An ordered monolayer of the carboxylic acid C13H26O2 (R-COOH → RCOO* + H*, R = dodecyl, H* on a surface anion) on bare rutile TiO2(110) (5.23 molecules per nm², 2 per cell) was studied in BEEF-vdW on rev-vdW-DF2 geometries (remark: this kind of calculation missed its lab check; sensitive to the slab's thickness; such changes were mostly too negative; not every molecule is bonded to the surface; protons moved, so the layer isn't quite the equation's product), where its ΔWF upon coating (vacuum-level offset, band bending not included) equals -1.90 eV. Within RPBE//rev-vdW-DF2, cleavage of Pt(CH2CHCH2)(CH2CHCH)* into Pt(CH2CHCH2)* and CH2CHCH* on PtSi(011) terminated by Si (axis convention b < a < c) (remark: the barrier may be far too high, as the path may not begin at the reactant's lowest pose) is found to have an intrinsic activation energy of the surface step, from the adsorbed reactant of 0.44 eV. Within DD-r²SCAN, the Ga_Ge–N_Ge complex in alpha-germanium (lowest-energy configuration for each charge state) is found to have a relaxation volume (charge state -2, electron reservoir at the VBM) of -17.0 Å³, a relaxation volume in charge state -2 with the Fermi level at the conduction band minimum of -32.5 Å³, a minimum dE_f/dε over defect orientations for biaxial tensile strain in the (001) plane, q = -2, EF at the VBM of 91 meV/%, a largest (most positive) strain derivative of the formation energy among defect orientations, (001) biaxial tension, charge state -2, Fermi level at the valence band maximum of 124 meV/%, a lowest slope of formation energy vs. tensile strain among defect orientations, uniaxial stress along [110], charge -2, Fermi level at the valence band maximum of -24 meV/% and a maximum strain derivative of the defect formation energy over orientations, uniaxial tension along [110], charge state -2, Fermi level at the VBM of 121 meV/%. the reaction WOF4(g) + 2 NH3(g) → W(s) + N2(g) + H2O(g) + 4 HF(g) was studied in ωB97M(2) with measured sublimation enthalpies (remark: the same calculation in ωB97M-V missed its lab check), where its enthalpy change of the reaction at 298 K equals 2.89 eV. Sn_Al in alpha-aluminium oxide (total magnetic moment 0 μB for q = +1 and 1 μB for q = 0) was studied in DFT (r2SCAN) (remark: one charge is never the lowest (negative U)), where its mass-weighted displacement ΔQ between charge states +1 and 0 equals 2.55 amu^½ Å and its largest single-atom relaxation between charge states +1 and 0 equals 0.19 angstrom. Si3H8* → SiH3SiH2* + SiH3* on MnP-type RhSi(011) (axes b < a < c), Si termination, 12.6 Si per nm² precoverage (slab cell with a surface area of 1.58 nm²) was studied in rev-vdW-DF2 (remark: this method missed its lab check on clean surfaces' barriers; the search may have missed a lower arrangement of the layer; it binds differently on the clean surface; the clean surface's value is doubtful), where its coverage-induced shift of the transition-state energy from its clean-surface value, both relative to the gas phase equals 0.51 eV. Within HSE06 ΔSCF on r²SCAN+rVV10 geometries, a C atom (bonded to 3 H and N; C-N 1.45 Å; one of 3 alike) of intact adsorbed Zr(NEtMe)4 on bare β-Si3N4 (0001) surface (0.67 nm⁻² coverage) (remark: its lab check passed, but had no case like this; the surface is metastable, as it has a lower form; partly dissociated, with a bond stretched by over 18%) is found to have a binding energy Eb of the carbon 1s level with respect to the vacuum level of the surface without adsorbates (calibrated to one measured line) of 291.21 eV. Within harmonic transition-state theory on r²SCAN+rVV10//rev-vdW-DF2, transfer of a (CH3)3CN ligand from adsorbed Mo((CH3)3CN)2(N(CH3)2)2 to the Mo(110) surface, giving Mo((CH3)3CN)(N(CH3)2)2* + (CH3)3CN*, with 11.4 Si atoms per nm² already adsorbed (slab cell with a surface area of 1.75 nm²) (remark: the same calculation in rev-vdW-DF2 missed its lab check on clean surfaces' barriers; the surface itself rearranges; may be too fast, as any rise to the separated fragments isn't counted) is found to have a 200 °C forward rate constant, log10(k/s⁻¹) of 3.7, a 300 °C forward rate constant, log10(k/s⁻¹) of 5.4, a 400 °C forward rate constant, log10(k/s⁻¹) of 6.6 and a log10 of the reaction probability per incident gas molecule at 300 °C of 0.0. A Zn atom (bonded to 5 O; 3.43 Å from the defect) at an O vacancy holding one H (charge -1; as H on metal; the missing O was bonded to 3 In and 1 Zn; nearest metals In at 2.0 Å, In at 2.0 Å, Zn at 2.3 Å, In at 2.5 Å and In at 3.7 Å) in In-Ga-Zn oxide (amorphous, 5:1:3 metal atomic ratio) was studied in HSE06 on r²SCAN geometries (remark: such values missed their lab check; a learned potential made the glass; it may ionize in a larger cell; metals trap two of the electrons, and in HSE06 such forms are almost never as stable as charge +1), where its C_Q (e²qQ/h) of ⁶⁷Zn equals 13.1 MHz. Within RPBE//r²SCAN+rVV10, the reaction H2Se(g) → SeH* + H* (dissociative adsorption; SeH goes to the Al atom and H to the As atom) at two bonded surface atoms (bare Al and bare As) on clean (110) surface of AlAs (A_cell = 1.36 nm²) (remark: not checked against measurements) is found to have an E_ads before reaction (negative = bound) of -0.47 eV and an energy change on forming the product from the separated reactants of -0.78 eV. Within r²SCAN+rVV10, a wurtzite AlN(0001) film sandwiched between Ti-terminated TiN(111) electrodes under short-circuit conditions (8 cation planes thick, rock-salt TiN strained to fit the film, abrupt single-domain model, with 1/3 N removed for each outermost cation at its top interface, polarized toward the top interface, planes counted from the interface that the polarization points away from) (remark: not checked against measurements) is found to have an average Bader charge of the cations in cation plane 1 of 2.39 e, an average Bader charge of the cations in cation plane 2 of 2.40 e, an average Bader charge of the cations in cation plane 3 of 2.40 e, an average Bader charge of the cations in cation plane 4 of 2.40 e, an average Bader charge of the cations in cation plane 5 of 2.40 e and an average Bader charge of the cations in cation plane 6 of 2.40 e. Within DFT (r2SCAN), the Al_Zn–P_Te complex in zinc-blende ZnTe (charge 0, C3v symmetry, local vibrational mode: the 5th highest of 6 found about its light atoms, mostly of atoms other than the defect's P and Al, in a phonon gap) (remark: its lab check passed, but had no case like this; the defect has a further local mode, which wasn't calculated; further local modes may be missing) is found to have a harmonic vibrational wavenumber of 149 cm^-1. the amorphous phase of Ru65Nb35 (generated by melt quenching) was studied in DFT-PBEsol (remark: a learned potential made the glass), where its Nb-to-closest-Nb separation (typ.) equals 2.95 angstrom, its typical nearest-neighbor distance dNN from Nb sites to Ru atoms equals 2.55 angstrom and its Ru-to-closest-Ru separation (typ.) equals 2.55 angstrom. The reaction H2 → H* + H* (dissociative adsorption) on unpassivated GaN(10-10) surface (in-plane supercell area 0.99 nm²) was studied in r²SCAN+rVV10, where its ZPE shift of the forward reaction barrier, from the adsorbed state equals 0.01 eV, its ZPE correction to the transition state energy, referenced to the separated reactants equals 0.11 eV, its zero-point vibrational energy (ZPVE) correction to the adsorption energy of the reactant before it reacts equals 0.10 eV and its change in the product's energy relative to the separated reactants on including ZPE equals 0.22 eV. Within TASK on r²SCAN+rVV10 geometries, P3̅m1 HfS2 with N at 1.7×10²¹ cm⁻³ on 5.56% of S sites (layered bulk, periodic dopants (q = 0), undoped r2SCAN+rVV10 cell, w/o SOC) (remark: the same calculation in HSE06 missed its lab check) is found to have a calculated energy gap change due to doping, between the band edges of host character of 0.278 eV. gaseous HfBr3 (name: hafnium tribromide) was studied in G0W0@ωB97X-D3(BJ)//ωB97X-D3(BJ) (remark: not checked against measurements), where its binding energy of occupied level 1, counted from the highest, with levels of like energy grouped equals 7.9 eV, its binding energy of occupied level 2, counted from the highest, with levels of like energy grouped equals 11.0 eV, its binding energy of occupied level 3, counted from the highest, with levels of like energy grouped equals 11.5 eV, its binding energy of occupied level 4, counted from the highest, with levels of like energy grouped equals 12.3 eV, its binding energy of occupied level 5, counted from the highest, with levels of like energy grouped equals 13.2 eV and its binding energy of occupied level 6, counted from the highest, with levels of like energy grouped equals 23.9 eV.